Relaxed structures from a DFT study of these cases:
- an O vacancy with added H near the interface of HfO2/SiO2 on Si(001) (model 2)
- an O vacancy near the interface of HfO2/SiO2 on Si(001) (model 2)

They can include metastable forms and reference structures, such as a clean host or a free molecule. Learned potentials proposed many of the starting structures, and made any amorphous part.

A periodic cell (H4Hf33O129Si122, charge +2), relaxed in r2SCAN:
288
Lattice="10.8885 0 0 0 10.8885 0 -0.2638 -0.329 39.0348" pbc="T T T"
O 7.909 7.914 0.209
O 2.695 7.995 0.275
O 2.625 2.513 0.355
Si 1.599 6.823 0.602
Si 8.98 9.106 0.565
Si 1.54 1.351 0.723
Si 7.315 1.552 0.654
Si 8.929 3.36 0.75
Si 6.804 6.806 0.703
Si 3.72 3.644 0.78
Si 3.804 9.109 0.763
Si 10.724 7.942 1.753
Si 5.414 2.442 1.865
Si 7.98 5.156 1.938
Si 10.728 2.436 1.97
Si 2.616 10.648 2.047
Si 2.576 5.23 2.061
Si 5.32 7.944 2.107
Si 8.039 10.674 2.058
Si 9.414 6.551 3.226
Si 4.038 1.12 3.327
Si 6.64 3.828 3.345
Si 1.166 3.851 3.349
Si 1.165 9.254 3.281
Si 9.467 1.056 3.41
Si 3.967 6.538 3.422
Si 6.65 9.344 3.426
Si 2.605 2.479 4.657
Si 8.037 2.455 4.686
Si 10.71 5.212 4.698
Si 2.543 7.914 4.685
Si 8.055 7.901 4.661
Si 5.3 5.151 4.755
Si 10.778 10.575 4.758
Si 5.285 10.66 4.785
Si 1.265 1.092 6.048
Si 6.678 1.123 6.096
Si 3.924 3.808 6.102
Si 9.37 3.824 6.064
Si 1.203 6.547 6.063
Si 6.685 6.536 6.054
Si 9.383 9.23 6.097
Si 3.898 9.264 6.082
Si 10.756 2.443 7.395
Si 2.555 5.187 7.435
Si 8.01 5.166 7.443
Si 5.285 7.882 7.407
Si 8.007 10.61 7.439
Si 5.306 2.46 7.464
Si 10.74 7.871 7.46
Si 2.564 10.623 7.463
Si 3.945 1.084 8.807
Si 9.389 1.084 8.776
Si 1.2 3.808 8.783
Si 6.663 3.818 8.843
Si 3.924 6.54 8.806
Si 9.366 6.509 8.814
Si 1.196 9.248 8.823
Si 6.633 9.234 8.789
Si 2.576 2.46 10.135
Si 8.054 2.43 10.18
Si 10.706 5.126 10.165
Si 5.281 5.185 10.182
Si 2.57 7.903 10.194
Si 7.998 7.878 10.158
Si 5.271 10.578 10.162
Si 10.675 10.575 10.165
Si 1.185 1.07 11.425
Si 6.692 1.004 11.484
Si 3.936 3.801 11.529
Si 1.155 6.516 11.493
Si 9.393 3.78 11.606
Si 6.642 6.552 11.551
Si 9.312 9.217 11.58
Si 3.921 9.267 11.597
Si 5.353 2.367 12.792
Si 2.527 5.189 12.836
Si -0.087 2.342 12.898
Si 7.976 5.171 12.92
Si 10.678 7.834 12.91
Si 2.47 10.663 12.861
Si 5.333 7.933 12.966
Si 7.922 10.534 12.99
Si 3.899 1.133 14.157
Si 1.284 3.74 14.234
Si 6.624 3.732 14.224
Si 3.893 6.565 14.185
Si 1.114 9.267 14.222
Si 9.399 0.957 14.253
Si 9.289 6.523 14.356
Si 6.565 9.259 14.562
Si 4.87 4.804 15.343
Si 3.274 3.048 15.387
Si 10.49 4.813 15.404
Si 8.296 2.6 15.46
Si 2.717 8.143 15.469
Si 10.403 10.243 15.673
Si 4.8 10.486 15.69
O 9.356 3.747 15.925
Si 8.154 8.007 15.891
O 3.74 9.286 16.107
O 9.289 9.142 16.285
O 1.923 7.402 16.691
H 5.178 5.077 16.785
O 0.331 5.216 16.795
H 0.132 -0.035 16.882
O 7.927 1.955 16.996
O 3.579 2.716 17.007
O 5.041 0.493 17.096
O 7.572 7.296 17.38
Si 1.059 6.388 17.563
Si 4.5 1.787 17.916
O 10.757 7.229 18.284
Si 7.502 2.231 18.47
O 5.933 2.389 18.628
O 2.059 5.606 18.595
Si 7.299 7.499 18.956
O 3.394 7.785 19.081
O 3.542 1.675 19.237
O 5.992 8.357 19.251
O 4.264 10.208 19.427
O 8.565 2.319 19.613
O 8.619 8.2 19.607
Si 2.958 6.343 19.686
Si 10.261 7.818 19.679
Si 4.52 8.686 19.814
O 4.346 5.585 20.05
O 6.99 6.23 20.242
Si 3.607 0.489 20.298
O 0.433 8.813 20.297
O 10.515 3.941 20.579
O 10 6.574 20.728
O 2.185 -0.037 20.917
Si 9.691 2.587 20.905
O 10.691 1.273 21.013
Si 5.603 5.462 21.044
O 1.989 6.597 20.973
O 4.171 8.521 21.391
O 4.543 0.866 21.547
O 5.87 3.939 21.454
O 7.01 10.637 21.616
Hf 1.895 8.604 21.732
Si 1.002 0.652 21.92
Hf 0.339 5.341 21.915
Hf 8.363 6.87 21.903
O 8.77 2.628 22.221
O 9.192 8.74 22.209
Si 5.743 0.376 22.472
O 5.416 6.123 22.535
O 6.89 8.206 22.587
Si 7.817 9.577 22.573
O 0.658 10.125 22.676
O 1.718 1.671 22.895
O 0.083 3.75 23.048
O 9.273 5.553 22.965
O 0.6 7.465 23.006
O 2.119 5.14 23.151
O 6.192 1.664 23.359
Hf 5.538 3.64 23.438
O 2.94 8.351 23.512
Hf 4.981 7.936 23.608
O 5.468 10.156 23.651
O 8.307 10.32 23.913
Hf 9.219 3.48 23.998
Hf 1.733 3.293 24.107
Hf 10.419 9.027 24.123
O 3.805 2.96 24.185
O 7.242 4.104 24.221
Hf 2.015 6.706 24.498
O 3.933 6.641 25.038
O 8.973 7.887 24.971
Hf 6.794 0.492 25.188
O -0.043 2.536 25.223
O 6.207 7.655 25.247
O 8.336 2 25.266
O 0.69 5.353 25.326
O 0.184 10.414 25.439
O 0.694 7.959 25.619
O 5.274 4.44 25.807
O 9.126 4.614 25.89
O 5.899 2.01 26.092
O 2.15 3.468 26.094
Hf 10.008 6.467 26.125
Hf 9.881 0.967 26.3
Hf 3.997 2.77 26.378
Hf 7.198 3.698 26.373
O 5.803 10.124 26.392
O 8.297 10.563 26.449
Hf 7.49 8.655 26.52
Hf 5.204 6.349 26.717
Hf 0.318 3.828 27.027
O 3.358 0.969 27.118
O 3.167 8.775 27.235
Hf 1.316 9.602 27.213
O 6.886 5.336 27.49
O 8.976 7.629 27.489
O 9.789 2.474 27.676
O -0.1 5.672 27.84
O 6.209 7.845 27.845
O 0.091 0.183 27.892
Hf 4.584 10.117 28.103
O 7.277 2.876 28.249
O 3.841 6.165 28.159
O 3.932 3.434 28.278
O 1.193 2.799 28.49
O 0.791 8.162 28.479
O 6.516 10.12 29.039
Hf 2.883 1.775 29.1
O 2.394 10.314 29.092
Hf 2.764 7.663 29.208
O 4.691 0.881 29.313
Hf 9.956 7.225 29.312
Hf 6.66 1.331 29.519
Hf 10.511 1.483 29.453
Hf 7.215 4.557 29.501
O 8.647 0.795 29.561
O 4.44 8.64 29.644
O 8.924 5.516 29.71
O 5.931 6.046 29.947
Hf 6.383 8.136 29.949
Hf 4.145 4.706 29.971
O 8.528 8.446 30.1
O 5.717 3.213 30.221
O 2.732 6.016 30.449
O 1.474 1.305 30.474
O 2.954 3.219 30.776
O 10.513 10.508 30.763
O 10.508 2.909 31.034
O -0.132 6.526 30.996
O 1.893 8.282 31.003
Hf 1.644 10.253 31.161
Hf 8.536 10.372 31.238
O 7.892 3.868 31.326
O 7.086 1.158 31.454
Hf 9.738 4.792 31.559
O 6.756 9.313 31.644
Hf 1.413 2.764 32.011
O 3.407 10.476 31.989
O 4.97 4.742 32.088
Hf 1.603 6.599 32.221
Hf 6.191 2.903 32.295
O 0.865 4.645 32.433
O 5.503 7.423 32.441
O 1.138 0.749 32.868
O 4.788 1.615 32.879
Si 4.814 6.045 33.076
Si 6.211 8.763 33.085
O 8.869 10.379 33.202
Si 4.216 0.163 33.258
O 9.03 5.433 33.257
O 3.262 6.351 33.274
O 0.643 7.638 33.583
O 5.265 9.895 33.733
O 6.614 3.401 34.133
O 7.438 8.442 34.09
O 1.574 2.633 34.342
Si 1.665 0.934 34.397
O 5.662 5.836 34.42
O 3.162 0.38 34.508
Si 8.572 9.548 34.573
Si 9.256 5.185 34.833
O 10.186 3.839 34.962
Si 0.077 7.671 35.087
Si 6.415 4.609 35.172
O 9.947 8.931 35.183
Si 0.788 3.573 35.513
O 10.065 6.394 35.494
O 0.755 0.399 35.599
O 1.628 4.906 35.741
O 7.889 5.043 35.67
O 7.894 10.358 35.815
O 1.353 7.548 36.114
O 5.469 4.289 36.434
O 0.706 2.648 36.833
Si 1.916 6.156 36.76
Si 0.221 1.101 36.98
O 3.529 6.15 36.966
O 9.512 1.025 37.087
Si 8.336 -0.076 37.306
Si 4.663 5.134 37.55
O 7.105 0.619 38.124
O 1.103 5.845 38.143
O 8.958 9.579 38.183
O 0.852 0.413 38.29
H 9.04 3.419 38.398
O 3.933 4.012 38.434
O 5.736 5.977 38.413
H 4.18 9.373 38.596

A periodic cell (H4Hf33O129Si122, charge +2), relaxed in HSE06:
288
Lattice="10.8885 0 0 0 10.8885 0 -0.2638 -0.329 39.0348" pbc="T T T"
O 7.909 7.917 0.24
O 2.681 8.008 0.317
O 2.625 2.523 0.394
Si 1.591 6.835 0.64
Si 8.973 9.111 0.595
Si 7.314 1.56 0.688
Si 6.8 6.815 0.726
Si 1.541 1.362 0.752
Si 8.921 3.367 0.787
Si 3.719 3.65 0.814
Si 3.794 9.119 0.791
Si 10.715 7.952 1.783
Si 5.413 2.448 1.892
Si 10.725 2.444 1.995
Si 7.972 5.166 1.964
Si 2.571 5.239 2.088
Si 5.314 7.954 2.126
Si 2.611 10.658 2.075
Si 8.034 10.68 2.083
Si 9.407 6.56 3.247
Si 4.035 1.129 3.347
Si 1.157 9.265 3.302
Si 9.464 1.063 3.428
Si 6.635 3.837 3.365
Si 1.16 3.86 3.369
Si 3.963 6.548 3.442
Si 6.642 9.352 3.445
Si 2.6 2.488 4.67
Si 8.033 2.464 4.695
Si 10.703 5.221 4.711
Si 2.536 7.925 4.697
Si 8.047 7.91 4.673
Si 5.293 5.16 4.769
Si 10.771 10.584 4.774
Si 5.279 10.668 4.8
Si 1.258 1.103 6.056
Si 6.672 1.134 6.101
Si 3.917 3.819 6.111
Si 9.362 3.834 6.071
Si 6.678 6.546 6.061
Si 1.196 6.558 6.069
Si 9.374 9.24 6.105
Si 3.889 9.274 6.09
Si 10.749 2.454 7.395
Si 2.546 5.197 7.436
Si 8.002 5.176 7.444
Si 5.276 7.891 7.408
Si 7.999 10.621 7.44
Si 5.3 2.47 7.464
Si 10.733 7.881 7.461
Si 2.556 10.633 7.465
Si 3.938 1.095 8.802
Si 9.38 1.097 8.771
Si 1.191 3.819 8.779
Si 6.655 3.828 8.839
Si 9.358 6.519 8.809
Si 3.913 6.551 8.801
Si 6.623 9.244 8.784
Si 1.187 9.259 8.819
Si 2.569 2.471 10.124
Si 7.989 7.888 10.146
Si 8.047 2.443 10.17
Si 10.696 5.136 10.156
Si 5.269 5.195 10.169
Si 2.559 7.913 10.185
Si 5.261 10.588 10.151
Si 10.665 10.587 10.153
Si 1.176 1.082 11.407
Si 6.682 1.016 11.463
Si 3.926 3.812 11.515
Si 1.143 6.527 11.478
Si 6.63 6.561 11.529
Si 9.385 3.793 11.594
Si 9.301 9.23 11.561
Si 3.909 9.279 11.582
Si 5.341 2.376 12.768
Si 2.517 5.2 12.815
Si 2.455 10.672 12.84
Si 10.796 2.356 12.877
Si 7.959 5.182 12.897
Si 10.665 7.848 12.887
Si 5.325 7.943 12.938
Si 7.911 10.548 12.961
Si 3.884 1.144 14.127
Si 9.391 0.968 14.216
Si 6.61 3.737 14.196
Si 1.276 3.755 14.212
Si 3.886 6.577 14.153
Si 1.103 9.277 14.2
Si 9.263 6.547 14.322
Si 6.552 9.276 14.523
Si 4.857 4.812 15.303
Si 8.289 2.607 15.425
Si 3.267 3.057 15.357
Si 10.466 4.835 15.353
Si 2.71 8.151 15.44
Si 10.392 10.262 15.639
Si 4.792 10.497 15.65
O 9.336 3.767 15.863
Si 8.135 8.041 15.86
O 3.734 9.297 16.068
O 9.27 9.172 16.245
O 1.914 7.389 16.645
H 5.168 5.09 16.741
H 0.119 -0.013 16.848
O 0.274 5.248 16.752
O 5.067 0.512 17.043
O 7.97 1.966 16.974
O 3.591 2.72 16.973
O 7.542 7.359 17.355
Si 1.033 6.393 17.52
Si 4.527 1.799 17.873
O 10.753 7.265 18.238
Si 7.529 2.23 18.44
O 1.994 5.567 18.55
O 5.963 2.399 18.574
Si 7.263 7.542 18.93
O 3.498 7.618 18.903
O 3.596 1.687 19.211
O 5.993 8.455 19.241
O 4.047 10.151 19.2
O 8.569 2.294 19.603
Si 2.953 6.269 19.612
O 8.613 8.156 19.618
Si 10.273 7.808 19.652
Si 4.445 8.675 19.653
O 4.293 5.445 19.997
Si 3.568 0.429 20.187
O 6.93 6.253 20.163
O 0.44 8.799 20.278
O 10.519 3.906 20.575
O 10.04 6.543 20.677
O 2.15 0 20.86
Si 9.675 2.573 20.912
O 2.005 6.582 20.904
Si 5.559 5.463 20.982
O 10.659 1.257 21.068
O 4.029 8.584 21.212
O 4.59 0.678 21.409
O 5.925 3.96 21.394
O 7.03 10.462 21.572
Hf 1.915 8.57 21.703
Hf 8.371 6.825 21.808
Si 1.012 0.642 21.917
Hf 0.349 5.318 21.894
O 8.727 2.65 22.205
O 9.226 8.674 22.215
Si 5.731 0.155 22.385
O 5.333 6.186 22.411
O 6.945 8.098 22.637
Si 7.846 9.476 22.588
O 0.706 10.106 22.676
O 1.746 1.659 22.886
O 9.258 5.526 22.897
O 0.626 7.425 22.999
O 0.073 3.733 23.05
O 2.104 5.118 23.126
O 6.2 1.456 23.253
Hf 5.613 3.375 23.285
O 2.995 8.24 23.454
O 5.425 9.995 23.587
Hf 5.024 7.839 23.656
O 8.284 10.271 23.905
Hf 9.206 3.486 23.992
Hf 1.741 3.28 24.086
Hf 10.466 8.98 24.116
O 3.856 3.059 24.152
O 7.155 4.055 24.205
Hf 2.049 6.667 24.488
O 9.016 7.882 24.993
O 3.95 6.621 25.104
Hf 6.823 0.467 25.168
O -0.05 2.525 25.212
O 8.342 1.985 25.251
O 0.726 5.315 25.35
O 6.241 7.607 25.293
O 0.188 10.372 25.451
O 0.731 7.918 25.601
O 9.103 4.628 25.818
O 5.878 2.04 25.915
O 2.159 3.383 26.071
O 5.262 4.456 26.065
Hf 10.041 6.447 26.137
Hf 9.899 0.952 26.294
Hf 4.031 2.821 26.4
Hf 7.193 3.71 26.378
O 5.829 10.132 26.386
O 8.316 10.558 26.434
Hf 7.542 8.642 26.517
Hf 5.231 6.367 26.8
Hf 0.335 3.788 27.023
O 3.454 1.01 27.213
O 3.184 8.823 27.229
Hf 1.306 9.556 27.249
O 6.995 5.361 27.517
O 9.033 7.64 27.493
O 9.792 2.46 27.668
O -0.138 5.606 27.841
O 0.101 0.173 27.891
O 6.281 7.864 27.87
Hf 4.588 10.158 28.108
O 7.209 2.852 28.226
O 3.861 6.228 28.239
O 3.915 3.492 28.32
O 1.198 2.775 28.492
O 0.802 8.083 28.476
O 6.532 10.163 29.042
O 2.353 10.169 29.139
Hf 2.943 1.871 29.152
Hf 9.959 7.201 29.334
Hf 2.777 7.742 29.279
O 4.677 0.861 29.414
Hf 10.541 1.472 29.465
Hf 7.223 4.554 29.501
O 8.656 0.839 29.613
Hf 6.657 1.331 29.564
O 4.49 8.679 29.652
O 8.924 5.516 29.756
Hf 6.425 8.17 29.941
Hf 4.163 4.78 30.019
O 5.972 6.065 29.962
O 8.564 8.47 30.101
O 5.717 3.238 30.243
O 1.527 1.309 30.483
O 2.761 6.079 30.513
O 2.953 3.28 30.803
O 10.525 10.557 30.791
O 10.539 2.91 31.04
O -0.121 6.506 31.019
O 1.864 8.295 31.071
Hf 1.652 10.266 31.201
O 7.903 3.845 31.327
Hf 8.552 10.4 31.282
O 7.083 1.16 31.498
Hf 9.742 4.778 31.586
O 6.796 9.294 31.671
Hf 1.424 2.775 32.034
O 3.407 10.475 32.037
O 4.992 4.785 32.113
Hf 6.195 2.924 32.319
Hf 1.598 6.595 32.267
O 0.857 4.641 32.468
O 5.471 7.457 32.52
O 1.159 0.779 32.901
O 4.767 1.649 32.874
Si 4.81 6.065 33.13
Si 6.216 8.787 33.117
O 8.881 10.387 33.242
Si 4.224 0.195 33.28
O 9.026 5.4 33.287
O 3.253 6.328 33.326
O 0.634 7.631 33.626
O 5.301 9.954 33.743
O 7.436 8.464 34.128
O 6.594 3.398 34.165
Si 1.683 0.958 34.431
O 1.58 2.65 34.381
O 3.183 0.414 34.539
O 5.661 5.834 34.464
Si 8.574 9.559 34.611
Si 9.25 5.173 34.864
O 10.187 3.837 35.005
Si 0.064 7.666 35.124
Si 6.407 4.603 35.208
O 9.942 8.931 35.217
O 10.045 6.393 35.518
O 0.775 0.409 35.628
Si 0.787 3.577 35.553
O 7.885 5.023 35.7
O 1.617 4.91 35.789
O 7.901 10.371 35.85
O 1.336 7.544 36.153
O 5.462 4.291 36.47
Si 1.906 6.16 36.803
O 0.708 2.648 36.866
Si 0.232 1.101 37.008
O 3.517 6.149 37.008
O 9.526 1.019 37.116
Si 8.34 -0.068 37.341
Si 4.66 5.139 37.584
O 7.116 0.635 38.158
O 1.094 5.857 38.185
O 8.952 9.586 38.218
O 0.862 0.421 38.32
H 9.026 3.421 38.434
O 5.732 5.986 38.439
O 3.942 4.018 38.475
H 4.162 9.381 38.618

A periodic cell (H4Hf33O129Si122, charge +1, net moment 1 μB), relaxed in HSE06:
288
Lattice="10.8885 0 0 0 10.8885 0 -0.2638 -0.329 39.0348" pbc="T T T"
O 7.952 7.978 0.21
O 2.729 8.069 0.277
O 2.665 2.575 0.371
Si 1.644 6.893 0.608
Si 9.017 9.17 0.565
Si 1.575 1.423 0.74
Si 7.353 1.625 0.651
Si 8.966 3.433 0.737
Si 6.835 6.878 0.678
Si 3.837 9.187 0.743
Si 3.746 3.71 0.808
Si 10.77 8.021 1.741
Si 5.462 2.519 1.86
Si 8.02 5.236 1.912
Si 10.768 2.527 1.963
Si 2.667 10.725 2.042
Si 8.089 10.754 2.047
Si 2.615 5.31 2.074
Si 5.363 8.03 2.08
Si 9.457 6.634 3.198
Si 4.09 1.201 3.31
Si 1.202 3.938 3.341
Si 6.69 3.915 3.323
Si 1.212 9.336 3.262
Si 9.516 1.143 3.39
Si 4.019 6.628 3.404
Si 6.693 9.43 3.398
Si 2.66 2.572 4.625
Si 8.109 7.998 4.62
Si 8.093 2.551 4.654
Si 5.36 5.248 4.726
Si 10.756 5.31 4.672
Si 2.599 8.008 4.657
Si 10.837 10.672 4.726
Si 5.343 10.751 4.758
Si 1.325 1.19 6.008
Si 9.424 3.925 6.028
Si 1.259 6.644 6.024
Si 6.747 6.64 6.009
Si 9.44 9.331 6.049
Si 3.956 9.36 6.044
Si 6.737 1.222 6.054
Si 3.982 3.906 6.06
Si 10.826 2.553 7.344
Si 5.372 2.567 7.411
Si 2.62 5.29 7.386
Si 8.076 5.284 7.391
Si 5.354 7.988 7.357
Si 10.804 7.982 7.405
Si 2.631 10.729 7.412
Si 8.078 10.719 7.387
Si 4.013 1.192 8.747
Si 9.459 1.201 8.714
Si 1.27 3.915 8.731
Si 3.994 6.646 8.745
Si 6.707 9.345 8.727
Si 6.729 3.939 8.771
Si 9.436 6.628 8.755
Si 1.265 9.356 8.758
Si 2.655 2.571 10.074
Si 8.134 2.577 10.095
Si 5.353 5.296 10.114
Si 10.785 5.255 10.095
Si 2.646 8.016 10.119
Si 8.074 8 10.096
Si 5.353 10.696 10.087
Si 10.758 10.697 10.087
Si 1.266 1.181 11.355
Si 6.765 1.166 11.372
Si 1.244 6.632 11.421
Si 4.014 3.914 11.463
Si 9.47 3.925 11.526
Si 6.716 6.664 11.47
Si 4.007 9.377 11.504
Si 9.4 9.354 11.493
Si 5.437 2.496 12.725
Si 0.005 2.499 12.792
Si 2.614 5.298 12.767
Si 10.775 7.969 12.812
Si 8.019 10.732 12.841
Si 2.579 10.776 12.77
Si 8.055 5.309 12.85
Si 5.404 8.039 12.869
Si 9.482 1.158 14.128
Si 3.986 1.25 14.081
Si 3.983 6.655 14.118
Si 1.249 9.374 14.119
Si 1.377 3.849 14.161
Si 6.703 3.865 14.156
Si 9.383 6.684 14.25
Si 6.662 9.457 14.335
Si 4.94 4.893 15.295
Si 10.583 4.963 15.3
Si 8.38 2.763 15.407
Si 3.356 3.122 15.369
Si 2.807 8.214 15.416
Si 10.587 10.487 15.478
Si 8.286 8.334 15.623
Si 4.9 10.568 15.565
O 9.438 3.919 15.831
O 3.866 9.354 15.963
O 9.458 9.409 16.035
O 0.496 5.352 16.639
H 0.317 0.22 16.681
H 5.269 5.192 16.72
O 2.07 7.511 16.686
O 8.002 2.135 16.934
O 5.139 0.496 17.001
O 3.67 2.712 16.971
O 7.606 7.903 17.083
Si 1.195 6.458 17.524
Si 4.566 1.739 17.873
O -0.009 7.248 18.247
Si 7.555 2.207 18.426
O 2.132 5.585 18.53
Si 7.49 8.709 18.5
O 5.988 2.327 18.588
O 3.651 7.546 19.096
O 3.604 1.486 19.157
O 6.219 8.217 19.419
O 8.81 8.426 19.408
O 4.317 10.007 19.431
O 8.601 2.207 19.58
Si 10.307 7.804 19.634
Si 3.016 6.192 19.72
Si 4.688 8.507 19.876
O 4.243 5.298 20.227
Si 3.648 0.318 20.253
O 0.514 8.725 20.308
O 10.492 3.845 20.571
O 9.937 6.538 20.633
O 2.204 -0.138 20.887
Si 9.698 2.477 20.898
O 6.843 5.697 20.866
O 1.968 6.505 20.94
O 10.711 1.175 20.987
Si 5.404 5.139 21.344
O 4.21 8.364 21.428
O 4.535 0.693 21.53
O 5.45 3.577 21.707
Hf 1.917 8.481 21.738
O 6.934 10.424 21.682
Hf 8.269 6.665 21.812
Si 1.014 0.537 21.894
Hf 0.278 5.26 21.901
O 8.756 2.489 22.199
O 9.095 8.628 22.232
Si 5.675 0.192 22.518
O 6.819 7.952 22.668
Si 7.696 9.354 22.655
O 0.665 10.016 22.666
O 5.066 5.805 22.824
O 1.68 1.566 22.892
O 9.257 5.434 22.927
O 0.025 3.646 23.036
O 0.559 7.358 22.999
O 2.033 5.022 23.184
O 6.111 1.464 23.43
O 2.901 8.182 23.531
Hf 5.414 3.454 23.651
Hf 4.913 7.729 23.669
O 5.388 9.97 23.686
Hf 9.15 3.366 23.974
O 8.149 10.101 24.013
Hf 1.636 3.166 24.13
Hf 10.355 8.892 24.067
O 3.678 2.751 24.329
O 7.204 3.98 24.264
Hf 1.95 6.579 24.52
O 8.938 7.761 24.998
Hf 6.721 0.386 25.222
O -0.107 2.427 25.227
O 3.809 6.574 25.213
O 8.286 1.872 25.281
O 6.143 7.513 25.318
O 0.613 5.24 25.361
O 0.083 10.273 25.431
O 0.637 7.842 25.629
O 5.209 4.367 25.854
O 9.081 4.489 25.92
O 5.824 1.972 26.054
O 2.065 3.381 26.142
Hf 9.953 6.355 26.142
Hf 9.823 0.845 26.308
Hf 3.921 2.728 26.441
Hf 7.165 3.603 26.398
Hf 7.475 8.556 26.497
O 5.739 10.05 26.456
O 8.238 10.472 26.511
Hf 5.156 6.279 26.791
Hf 0.239 3.721 27.044
O 3.102 8.776 27.248
Hf 1.212 9.436 27.204
O 3.35 0.96 27.268
O 6.834 5.224 27.537
O 8.945 7.544 27.506
O 9.744 2.34 27.695
O 0.064 0.066 27.898
O 10.696 5.548 27.87
O 6.237 7.765 27.872
Hf 4.503 10.1 28.15
O 7.208 2.778 28.288
O 3.882 3.477 28.342
O 3.816 6.182 28.274
O 1.132 2.712 28.53
O 0.738 8.003 28.488
O 6.47 10.097 29.086
Hf 2.899 1.866 29.196
O 2.311 10.04 29.203
Hf 9.914 7.111 29.324
Hf 2.714 7.704 29.296
O 4.616 0.816 29.436
Hf 10.51 1.381 29.468
Hf 7.166 4.473 29.53
O 8.615 0.758 29.647
Hf 6.608 1.258 29.586
O 4.449 8.604 29.669
O 8.87 5.429 29.764
Hf 6.392 8.111 29.923
Hf 4.127 4.764 30.036
O 5.933 6.009 30
O 8.531 8.406 30.103
O 5.657 3.179 30.274
O 1.498 1.243 30.506
O 2.714 6.031 30.544
O 2.902 3.253 30.827
O 10.496 10.481 30.812
O -0.167 6.422 31.02
O 10.494 2.837 31.051
O 1.804 8.22 31.104
Hf 1.622 10.189 31.211
Hf 8.519 10.312 31.271
O 7.85 3.782 31.367
O 7.019 1.094 31.519
Hf 9.695 4.703 31.591
O 6.769 9.196 31.692
Hf 1.378 2.717 32.042
O 4.949 4.738 32.146
O 3.367 10.388 32.081
Hf 6.144 2.862 32.333
Hf 1.546 6.522 32.279
O 0.799 4.574 32.495
O 5.389 7.417 32.602
O 1.132 0.742 32.928
O 4.695 1.605 32.886
Si 6.178 8.735 33.145
Si 4.75 6.006 33.17
O 8.855 10.335 33.236
Si 4.188 0.14 33.3
O 9.003 5.358 33.299
O 3.187 6.243 33.37
O 0.575 7.592 33.616
O 5.294 9.932 33.767
O 6.562 3.326 34.189
O 7.398 8.431 34.171
Si 1.671 0.927 34.447
O 1.586 2.621 34.396
O 5.622 5.766 34.494
O 3.158 0.359 34.574
Si 8.546 9.531 34.61
Si 9.241 5.138 34.869
O 10.193 3.813 35.022
Si 0.029 7.639 35.117
Si 6.398 4.543 35.214
O 9.908 8.901 35.234
Si 0.801 3.567 35.548
O 10.025 6.362 35.537
O 0.757 0.399 35.651
O 7.876 4.969 35.703
O 1.629 4.904 35.78
O 7.899 10.394 35.835
O 1.322 7.541 36.127
O 5.48 4.26 36.509
Si 1.927 6.169 36.766
O 0.734 2.659 36.879
Si 0.232 1.122 37.015
O 3.542 6.179 36.95
O 9.524 1.071 37.112
Si 8.346 -0.026 37.312
Si 4.683 5.186 37.559
O 7.122 0.676 38.134
O 1.146 5.884 38.172
O 8.981 9.64 38.188
O 0.86 0.453 38.335
H 9.076 3.489 38.387
O 5.758 6.059 38.393
O 3.943 4.115 38.489
H 4.199 9.45 38.568
